1. Zr3MoRu2 [P4/mmm]: HSE06 K0 186 GPa
2. Zn4CdS4Te [R3m]: MACE-MPA-0 (machine-learned potential) (remark: without LO-TO splitting) top zone-centre optical mode 303 cm-1
3. Na2HgSnS4 (sodium mercury tin sulfide) [I-4]: SevenNet-0 (machine-learned potential) K0 29 GPa
4. Ti2ZnCl4 (titanium zinc chloride) [C2/m], P = 2 GPa: r2SCAN+rVV10 average volume per atom 21 Å^3/atom
5. Zn3Be2STe4 [R3m]: HSE06 (remark: doubtful: it includes the strain energy of another functional's geometry) ΔHf -0.6 eV/atom
6. Ca2Y2AgAuTe6 [Amm2]: r²SCAN (remark: without LO-TO splitting) top zone-centre optical mode 179 cm-1
7. YScIn2N4 (yttrium scandium indium nitride) [P-42m]: PBEsol (remark: doubtful) static dielectric constant 12
8. BiTeS2 [C2]: r2SCAN+D3(BJ) K0 20 GPa
9. AlPS4 [I-4]: MACE-MPA-0 (machine-learned potential) lowest optical phonon frequency at Γ (imaginary shown as negative) 94.82 cm-1
10. L12 Rh3Ta [Pm-3m], uniaxial [110] strain of -1.2%: LDA computed bandgap 0.0 eV
11. Hf3S2Se3Te [Cm]: HSE06+D3(BJ) computed bandgap 0.6 eV
12. Ba2YPdO6 (barium yttrium palladium oxide) [Fm-3m]: r²SCAN electronic density of states near the Fermi level (within about 0.2 eV) 0.857 states/eV per atom